Ti6Al7 (R-3m), Ga substituting for Al (6-fold site), 1 in 28 | DFT-HSE06 | density of states within about 0.4 eV of the Fermi level 0.377 states/eV per atom
Mo2C (dimolybdenum carbide) (No. 162), Au atom occupying a Mo lattice site, 16.7% Au doping | DFT-HSE06 | density of states within about 0.4 eV of the Fermi level 0.363 states/eV per atom
Cu2SiSe3 (No. 44), neutral Ar in an interstitial position, 30 atoms per supercell | HSEsol | density of states within about 0.4 eV of the Fermi level 0.021 states/eV per atom
Ru-Ni-Ag-Al compound Ru2NiAgAl6 (No. 5) | r²SCAN+SOC | density of states within about 0.4 eV of the Fermi level 0.183 states/eV per atom
TiMo2NbS8 (titanium molybdenum niobium sulfide) (No. 44), neutral S vacancy (site 3 of 4), 24 atoms per supercell | r²SCAN+D3(BJ) | density of states within about 0.4 eV of the Fermi level 0.287 states/eV per atom | spin polarisation near the Fermi level 18.54 % | net spin moment of the cell 2.164 μB | largest spin moment on one atom 0.410 μB
ordered Ir2RhCoAl3.5Ga0.5 (No. 8), middle one of the dopant pairs | DFT-r2SCAN (remark: doubtful) | density of states within about 0.4 eV of the Fermi level 0.365 states/eV per atom
V2ReMoS8 (Pmm2), neutral Mo interstitial, 24-atom cell | DFT-r2SCAN | density of states within about 0.4 eV of the Fermi level 0.256 states/eV per atom | spin polarisation near the Fermi level 26.40 % | net spin moment of the cell 4.017 μB | largest spin moment on one atom 2.122 μB
CuSbSnS4 (No. 74) | DFT-HSE06 (remark: doubtful: the average over energy may be far from the value at the Fermi level itself, and can even change the other way) | density of states within about 0.4 eV of the Fermi level 0.119 states/eV per atom
Zr8Zn7Cu (Cmmm), middle pair | DFT-r2SCAN | density of states within about 0.4 eV of the Fermi level 0.647 states/eV per atom
Ba2Pd5B4 (barium palladium boride) (No. 12), S atom occupying a B lattice site (9-fold site), 1 of 12 replaced | DFT-PBEsol | density of states within about 0.4 eV of the Fermi level 0.304 states/eV per atom
ordered Hf0.5Ti0.5As0.5P0.5 (No. 187), Si atom occupying an As lattice site (next to 6 Hf), 12.5% Si doping | DFT (LDA) | density of states within about 0.4 eV of the Fermi level 0.382 states/eV per atom
Sc-Co-Cu compound Sc3CoCu2 (No. 65), W atom occupying a Sc lattice site (8-fold site), 8.33% W doping | DFT-HSE06 | density of states within about 0.4 eV of the Fermi level 0.524 states/eV per atom | spin polarisation near the Fermi level 6.71 % | net spin moment of the cell 1.239 μB | largest spin moment on one atom 1.724 μB
Mg-Y-Ni compound MgY2Ni (No. 123) | DFT-PBEsol | density of states within about 0.4 eV of the Fermi level 0.781 states/eV per atom
Co-Fe-Al compound Co2FeAl (No. 225), Ti atom occupying an Al lattice site, 1 of 8 replaced | DFT-r2SCAN (remark: doubtful) | density of states within about 0.4 eV of the Fermi level 0.288 states/eV per atom | spin polarisation near the Fermi level 27.84 % | net spin moment of the cell 41 μB | largest spin moment on one atom 3.015 μB
Ca-Pd-Au-Zn compound Ca8PdAu5Zn2 (No. 42) | DFT-r2SCAN | density of states within about 0.4 eV of the Fermi level 0.530 states/eV per atom | energy of mixing from Ca4Au3Zn and Ca4Pd3Zn in the Pmm2 structure -0.659 meV/atom
Sc2Rh4Cu2B (scandium rhodium copper boride) (No. 139) | DFT-r2SCAN | density of states within about 0.4 eV of the Fermi level 0.334 states/eV per atom
Hf4CN3 (No. 123), neutral C vacancy, 32 atoms per supercell | r²SCAN+rVV10 | density of states within about 0.4 eV of the Fermi level 0.272 states/eV per atom
merenskyite (palladium ditelluride) | DFT-PBEsol | density of states within about 0.4 eV of the Fermi level 0.485 states/eV per atom
AuSb (gold antimonide) (No. 62), In atom occupying a Sb lattice site, 1 of 16 replaced | DFT-r2SCAN | density of states within about 0.4 eV of the Fermi level 0.359 states/eV per atom
TaSi2 (tantalum disilicide) (No. 153), Cu atom occupying a Ta lattice site, 1 of 9 replaced | DFT-r2SCAN | density of states within about 0.4 eV of the Fermi level 0.270 states/eV per atom
Nb-Au compound Nb3Au2 (No. 139) | vdW-DF3-opt1 | density of states within about 0.4 eV of the Fermi level 0.661 states/eV per atom
CaY2Te3 (calcium yttrium telluride) (No. 164) | DFT-PBEsol | density of states within about 0.4 eV of the Fermi level 0.394 states/eV per atom
W-Pt-Zn compound WPt6Zn (No. 123) | DFT-PBEsol | density of states within about 0.4 eV of the Fermi level 0.571 states/eV per atom
Ti-Mo-Bi compound Ti2MoBi (No. 123), Mn atom occupying a Ti lattice site, 1 of 16 replaced | DFT-r2SCAN | density of states within about 0.4 eV of the Fermi level 0.659 states/eV per atom | spin polarisation near the Fermi level 1.28 % | net spin moment of the cell 2.986 μB | largest spin moment on one atom 3.676 μB
Ta2MoN3 (tantalum molybdenum nitride) (No. 189), neutral N vacancy, 36 atoms per supercell | DFT-PBEsol | density of states within about 0.4 eV of the Fermi level 0.454 states/eV per atom
In2CuS2Se2 (No. 5), As atom occupying a Se lattice site, 1 of 10 replaced | N12 | density of states within about 0.4 eV of the Fermi level 0.547 states/eV per atom
Sc2As (scandium arsenide) (No. 189), neutral C in an interstitial position, 27 atoms per supercell | GAM | density of states within about 0.4 eV of the Fermi level 0.944 states/eV per atom
La-Ni-Ga compound LaNiGa3 (No. 107) | DFT-r2SCAN | density of states within about 0.4 eV of the Fermi level 0.468 states/eV per atom
Sc-Ir-Co-Sn compound Sc3Ir2CoSn3 (No. 189), Nb atom occupying a Sc lattice site, 1 of 9 replaced | HSE03 (remark: doubtful) | density of states within about 0.4 eV of the Fermi level 0.163 states/eV per atom | net spin moment of the cell 2.051 μB | largest spin moment on one atom 1.122 μB
Ba-Ag-Ga compound Ba4Ag3Ga (No. 25) | DFT-r2SCAN | density of states within about 0.4 eV of the Fermi level 0.786 states/eV per atom
MnFeNiGa (F-43m) | DFT (LDA) | density of states within about 0.4 eV of the Fermi level 0.822 states/eV per atom | spin polarisation near the Fermi level 42.27 % | largest spin moment on one atom 2.612 μB | magnetocrystalline anisotropy (positive for an easy axis) 0.000 meV/atom | magnetocrystalline anisotropy per volume (positive for an easy axis) 0.000 MJ/m³ | orbital moment of the most magnetic element 0.021 μB
Ta2W3TiC6 (tantalum tungsten titanium carbide) (No. 99), N atom occupying a C lattice site (next to 4 Ta and 2 W), 1 of 24 replaced | r²SCAN+SOC | density of states within about 0.4 eV of the Fermi level 0.374 states/eV per atom